Formula; Space group; Case; Functional; Remark; Result
orthorhombic ZrMoN2; Pnma, #62; -; r2SCANh; -; "density 8.17 g/cm³; energy above competing phases -36 meV/atom"
monoclinic CaHg7Zn24S32; Cm, #8; -; r2SCANh; -; calculated band gap 2.5 eV
monoclinic Ag2HgGeTe3Se; Cm, #8; (001) facet; r2SCAN+rVV10; may be polar; surface energy 0.6 J/m²
hexagonal chromium arsenide (CrAs); P63/mmc, #194; -; DFT-r2SCAN; -; energy above competing phases -106 meV/atom
orthorhombic GaAl2N3; Cmc21, #36; neutral nitrogen vacancy defect; DFT-r2SCAN; -; change of the net moment by a vacancy 1 μB
trigonal ordered Mg0.8Hg0.2Se; P3m1, #156; -; DD-RSH-CAM with spin-orbit coupling; -; calculated band gap 2.1 eV
orthorhombic SrNb8O14; Pbam, #55; interstitial cobalt atom; DFT-r2SCAN; may include the filling of a band; binding energy of one added Co atom -1.77 eV
hexagonal CaNi3; P63/mmc, #194; neutral nickel vacancy defect, under nickel-rich conditions; DFT-r2SCAN; -; formation energy 0.9 eV
orthorhombic GdRhTe; Pnma, #62; -; r2SCAN+rVV10; -; formation energy -1.1 eV per atom
Fe7Si4O16; P21/c; (100) surface; DFT-r2SCAN; -; surface energy 0.8 J/m²
tetragonal TmFe2B2; I4/mmm, #139; (001) facet; the study of a molecule's splitting in DFT (r2SCAN, on a path from the gas that only a learned potential relaxed); on (001); barrier to splitting gaseous H2O in r2SCAN 0.00 eV
monoclinic LaYO2(O2); Cm, #8; -; DFT-r2SCAN; -; static dielectric constant 14
tetragonal Ta3W2; I4/mmm, #139; (112) facet; DFT-r2SCAN; -; work function 4.3 eV
orthorhombic YGaN2; Pna21, #33; face: (1 0 0); a search for surface states (r2SCAN); -; "calculated part of the gap that surface states fill 0.91 eV; calculated reach of filled surface states into the gap 0.22 eV; calculated reach of empty surface states into the gap 0.69 eV"
Ni2Sn; P63/mmc; -; DFT-r2SCAN; -; magnetic moment 0.0 μB per atom
tetragonal Hf3Si2; P4/mbm, #127; dilute limit of Tl doping; DFT-r2SCAN; -; "heat of solution of Tl 1.55 eV; heat of solution of Tl at saturation 1.55 eV; change of volume by one atom of Tl 0.8 Å³; binding energy of Tl with a vacancy 1.23 eV"
rhombohedral Sb2SiTe4; R-3m, #166; -; HSE06+D3; -; "density 6.59 g/cm³; energy above competing phases 82 meV/atom"
monoclinic Mg3SeS2; Cc, #9; -; DFT-r2SCAN; -; volume 24 Å³ per atom
orthorhombic AlSiCN; Pmn21, #31; -; DFT-r2SCAN; -; bulk modulus 218 GPa
Y4HfIr5; P4/mmm; neutral Y vacancy; DFT-r2SCAN; -; change of the net moment by a vacancy 0.00 μB
monoclinic InAsTe3; Cm, #8; -; DFT-r2SCAN; -; volume 37 Å³ per atom
zinc-blende cobalt monoxide; -; (331) facet; DFT-r2SCAN; may be polar; surface energy 1.2 J/m²
cubic zirconium dodecaboride (ZrB12); Fm-3m, #225; face: (1 0 0); a learned potential, on slabs that it relaxed and DFT didn't; -; "mean surface energy of the equilibrium shape, from slabs that a learned potential relaxed and DFT didn't 3.14 J/m²; share of the equilibrium shape on its main form of face, from slabs that a learned potential relaxed and DFT didn't 43 %; flatness of the equilibrium shape, from slabs that a learned potential relaxed and DFT didn't 1; elongation of the equilibrium shape, from slabs that a learned potential relaxed and DFT didn't 1; sphericity of the equilibrium shape, from slabs that a learned potential relaxed and DFT didn't 0.97; share of the equilibrium shape on {100}, from slabs that a learned potential relaxed and DFT didn't 25.1 %"
rhombohedral Mg3MnNi8; R3m, #160; (10-11) facet; DFT-r2SCAN; -; "adsorption energy of H by r2SCAN -0.73 eV; adsorption energy of S by r2SCAN -2.96 eV; adsorption energy of H less that of S by r2SCAN 2.22 eV"